| Formula | Case | Method | Remark | Al 2p3/2 binding energy shift relative to the substrate peak [eV] |
|---|---|---|---|---|
| bare AlN(10-10) | surface Al atom (bonded to 3 N, and to P of the adsorbate; level with the adsorbate-free surface's top heavy atom) beside intact adsorbed PH3, coverage 1.08 per nm² | HSE06 ΔSCF on r²SCAN+rVV10 geometries | its lab check passed, but had no case like this | 0.45 |
| bare (0001) surface of α-Al2O3 | surface Al atom (bonded to 6 O; 0.7 Å below the adsorbate-free surface's top heavy atom) beside reacted GeCl4 (split into Cl3Ge (on Al and O) and Cl (on Al)), surface coverage 0.73 nm⁻² | HSE06 ΔSCF on r²SCAN+rVV10 geometries | its lab check passed, but had no case like this; other products may be lower | 0.08 |
| bare RuAl(110) | surface Al atom (bonded to 6 Ru and 3 Al, and to Cl of the adsorbate; level with the adsorbate-free surface's top heavy atom; one of 2 alike) beside reacted SiMe2Cl2 (split into C2H6Si (on Ru) and 2 × Cl (on Al and Ru)), coverage 1.00 per nm² | RPBE ΔSCF on r²SCAN+rVV10 geometries | its lab check passed, but had no case like this; other products may be lower | 0.59 |